Calculated properties

r2SCAN+rVV10 gives AgRb3S2 (space group No. 167) a volume of 35.0 Å3/atom.

r2SCAN meta-GGA predicts that Sn2Pd3P (space group No. 36) has a 3p orbital population per P atom (occupied states) of 3.5 and an occupied P 3p band centre relative to EF of -4.54 eV.

r2SCAN meta-GGA gives AgPt2Mg (space group No. 139) a mean Bader basin volume V_Bader of Mg of 5.3 Å^3, a mean Bader basin volume V_Bader of Pt of 21.0 Å^3 and a mean Bader basin volume V_Bader of Ag of 16.2 Å^3.

r2SCAN meta-GGA gives Y3CaS4 (space group No. 47) a PDOS(EF) of calcium 3d orbitals per eV per atom of Ca of 0.28, a PDOS(EF) of yttrium 4d orbitals per eV per atom of Y of 0.70 and a PDOS(EF) of sulfur 3p orbitals per eV per atom of S of 0.057.

r2SCAN+rVV10 predicts that Ta2WTe2Se4 (space group P3m1) has a mean Bader basin volume V_Bader of Ta of 14.1 Å^3, a mean Bader basin volume V_Bader of W of 16.5 Å^3, a mean Bader basin volume V_Bader of Te of 30.8 Å^3 and a mean Bader basin volume V_Bader of Se of 27.8 Å^3.

r2SCAN+rVV10 predicts that Tm2LaCs3Se6 (space group No. 12) has an effective hole mass parallel to a of 0.64 mₑ, a mh* (∥ b) of 0.65 mₑ and an effective mass of holes along c* of 4.2 mₑ.

r2SCAN+rVV10 predicts that InLaS2 (space group No. 194) has a mean Bader basin volume V_Bader of La of 21.2 Å^3, a mean Bader basin volume V_Bader of In of 30.4 Å^3 and a mean Bader basin volume V_Bader of S of 31.3 Å^3.

r2SCAN meta-GGA gives Ir7Ni3 (space group No. 12) an E_form of 0.06 eV/atom.

r2SCAN meta-GGA predicts that In4Ca (space group No. 74) has an ε′(633 nm) of -28 and an imaginary permittivity ε″ at 633 nm of 17.

r2SCAN meta-GGA predicts that Pt3HoBa4O12 (space group No. 12) has a volume of 15.0 Å3/atom.

r2SCAN+rVV10 gives Y5SbSe4 (space group No. 71) an unscreened Drude plasma energy of 5.18 eV, a smallest eigenvalue of the unscreened plasma frequency tensor of 4.48 eV, a lowest volume plasmon energy Ep of 16.78 eV, a −ε1/ε2 at 633 nm of 0.66, a solar absorptivity of the opaque material of 42 % and a visible light transmittance of a 10 nm film of 76 %.

r2SCAN+rVV10 predicts that NpBr4 (space group No. 13) has a volume of 35.1 Å3/atom.

r2SCAN meta-GGA predicts that AlGaNiFe (space group No. 216) has an Im ε_inter at ħω = 3 eV of 8.7 and an Im ε_inter at ħω = 5 eV of 9.6.

r2SCAN+rVV10 gives C13H9CdN5S5 (space group No. 2) an electron density-of-states effective mass of 16 mₑ, an effective density of states in the conduction band at 300 K of 1.5e+21 cm^-3, an energy distance from the lowest conduction band to the next of 0.04 eV, a hole effective mass mp* of 21 mₑ, an in-plane hole effective mass m*h,∥ of 17 mₑ and a hole DOS effective mass of 14 mₑ.

HSE06 hybrid DFT predicts that Tb2Tl3SbSe6 (space group No. 12) (remark: 4f levels left out) has a computed smallest direct band-gap energy Eg,dir of 1.70 eV, a computed electronic band gap Eg with SOC included of 0.89 eV and a computed lowest direct bandgap including spin-orbit interaction of 1.58 eV.

r2SCAN+rVV10 gives SnBi4S7 (space group No. 11) a band gap pressure coefficient of -40.7 meV/GPa, a computed hydrostatic deformation potential of the gap (dE_g/dlnV) of 1.22 eV, a computed dE_g^dir/d ln V of 1.15 eV and a bulk modulus (K) of 29.9 GPa.

r2SCAN meta-GGA predicts that BaSr8 (space group C2/m) has a C11 of 15.8 GPa, a C12 of 9.8 GPa, a C13 of 6.6 GPa, a C22 of 11.8 GPa, a C23 of 9.7 GPa and a C33 of 17.9 GPa.

r2SCAN meta-GGA predicts that In3Zn (space group No. 166) has a zz component of the Zn electric-field-gradient tensor in its principal axis system of -4.09 ×10²¹ V/m², an asymmetry parameter of the electric field gradient at Zn of 0.00, a magnitude of the Zn quadrupole coupling constant of 12.1 MHz and a highest nuclear quadrupole resonance frequency of zinc of 3.62 MHz.

r2SCAN meta-GGA gives Pt8Ni (space group No. 139) a resistivity–mean free path product along the worst axis of 6.74 ×10⁻¹⁶ Ω m² and a transport spin polarization Pt of 10 %.

r2SCAN meta-GGA predicts that κ-Mo4Zr9P has a resistivity–mean free path product along the worst axis of 43.6 ×10⁻¹⁶ Ω m².

r2SCAN+U shifted to the HSE06 gap predicts that RbNiPdF6 (space group C2) has a n (λ = 589 nm, E at 14° to c) of 1.52, a n (λ = 589 nm, E at 15° to a) of 1.59 and a refractive index nb at 589 nm of 1.62.

r2SCAN meta-GGA predicts that Pt5NiFe6 (space group No. 71) has a density of states at the Fermi level with spin-orbit coupling of 0.63 per eV per atom and a cohesive energy Ec including the spin-orbit interaction of 5.12 eV/atom.

r2SCAN meta-GGA gives SnK2Si3O9 (space group No. 146) an average net Bader charge per K atom of 0.89 e, an average net Bader charge per Sn atom of 2.68 e, an average net Bader charge per Si atom of 3.32 e and an average net Bader charge per O atom of -1.60 e.

r2SCAN meta-GGA gives Sr3Ni6Sb4P2 (space group Immm) a density of states at the Fermi level with spin-orbit coupling of 0.63 per eV per atom.